DFT results

According to hybrid DFT (HSE06), a neutral O<sub>i</sub> center in LaCr<sub>2</sub>Si<sub>2</sub>C in P4/mmm (24-atom cell) has a spin polarization near the Fermi level of 4.05 %, a net spin magnetic moment per cell of 14.27 Bohr magnetons and a largest on-site spin moment of 2.028 Bohr magnetons.
According to DFT (r2SCAN), a neutral V<sub>Ga</sub> center in ordered In<sub>0.25</sub>Ga<sub>0.25</sub>Al<sub>0.5</sub>N in I-4 (32-atom cell, from the pure elements) has an energy of formation of 7.38 eV.
At the r²SCAN+rVV10 level, ordered MgAs<sub>0.5</sub>P<sub>3.5</sub> in P1 shows a directionally averaged hole effective mass (harmonic mean) of 0.374 mₑ and a median energy of optical excitations of 4.699 eV.
According to hybrid DFT (HSE06), intermetallic BaSr<sub>2</sub>Cu in R-3m has a density of states within about 0.2 eV of the Fermi energy of 0.931 states/eV per atom and a Fermi velocity averaged over the Fermi surface of 3.044 10⁵ m/s.